We ran r2SCAN on HSE06 geometries on C on B's site next to O on N's site in BN in F-43m (charge -1, spin 1/2, about Cs symmetry, nucleus: N with 4 B at 1.52 to 1.57 Å, 3.53 Å from the atom with the most spin, mean of 2 alike) (remark: in a test radical the isotropic part was over 25% off the all-electron value) and found that its a_iso(¹⁴N) is 6.64 MHz and its ¹⁴N dipolar HFCC A_dip (A∥ = A_iso + 2A_dip) is 0.47 MHz.
When the etch step (*Ge)2GeBr2 → the surface without it + GeBr2(g) (GeBr2 leaving; once the site has reacted with 1 Br2) on Br-terminated Ge(100)-(2×1) (one Br per dimer atom) (1.28 nm² cell) is calculated with transition-state theory on HSE06-D3(BJ)//r2SCAN+rVV10 (remark: r2SCAN+rVV10 missed its lab check on barriers; a lower path may exist; includes the strain of a crowded layer; one ligand starts as a bridge to another atom; other bonds change too), the log10(k/s⁻¹) for barrier crossing at 25 °C is 1.6, the log10(k/s⁻¹) for barrier crossing at 250 °C is 6.4 and the log10(k/s⁻¹) for barrier crossing at 600 °C is 9.0.
When Pd on Ga's site in zinc-blende GaAs in F-43m (charge -1, spin 1, about C3v symmetry, nucleus: As with 4 Ga at 2.44 to 2.45 Å, 6.25 Å from the atom with the most spin, mean of 3 alike) is calculated with DD-PBE0 on HSE06 geometries (remark: the ground state is unsure; sensitive to the k-mesh; rough, as it's sensitive to the k-mesh), the ⁷⁵As nuclear quadrupole coupling constant is -8.23 MHz.
When the etch step CCl4(g) → CCl3 (on 2 Ti) + Cl (on 1 Ti), where the CCl3 is held only through its Cl, with no bond from its C to the surface (CCl4 breaking its C-Cl bond) on bare tetragonal SrTiO3(001), TiO2-ended (1.21 nm² cell) is calculated with rev-vdW-DF2//r2SCAN+rVV10 (remark: not checked against measurements), the E_ads before reaction (negative = bound) is -0.55 eV, the ΔE_rxn (separated reactants → product) is 0.40 eV and the ΔE_rxn for the same dissociation from isolated reactants to the lowest-energy product located (not necessarily the bonding shown in the equation) is -2.46 eV.
When a single Al adatom on monolayer WS2 is calculated with transition-state theory on HSE06//r2SCAN+rVV10 with r2SCAN+rVV10's prefactor (remark: the same calculation in r2SCAN+rVV10 missed its lab check on barriers; the program warned about an electronic state), the adatom hop rate per path along the easy diffusion direction at 25 °C is 2.7e+10 s⁻¹ and the adatom hop rate per path along the easy diffusion direction at 100 °C is 7.2e+10 s⁻¹.
We ran PBEsol on HSE06 geometries on Ca on Ga's site next to Mn on Ga's site in wurtzite GaN in P63mc (charge 0, spin 3/2, about Cs symmetry, nucleus: Mn with 4 N at 1.77 to 1.93 Å, part of the defect and with the most spin) (remark: not checked against measurements) and found that its ⁵⁵Mn quadrupole coupling constant CQ is 65.4 MHz.
We ran r²SCAN on an Ir atom dissolved interstitially in amorphous ZrO2 (charge +3, mean over cells' lowest sites) (remark: a learned potential made the glass) and found that its Bader charge on the Ir atom is 1.39 e and its total magnetic moment is 0.0 μ_B.
When thermal ALD of CoSi2 on Si-terminated CoSi2(111) from Co(EtCp)2, then SiHCl3, then H2 (doses: 10 Pa for 2 s then 100 Pa for 10 s then 100 Pa for 10 s, with 5 s purges) is calculated with a mean-field microkinetic model on rev-vdW-DF2 (worse than guessing on published processes) (remark: this model missed its lab check; growth from the precursor alone may be false; the model has no sink for the precursor's carbon, so any that stays limits growth; some by-products' volatility is assumed; no growth of CoSi2; that may be false, as this functional puts deposition too far uphill), the net growth per cycle (GPC) of Co at 100 °C is 0.00 atoms/nm² and the net growth per cycle (GPC) of Si at 100 °C is 0.00 atoms/nm².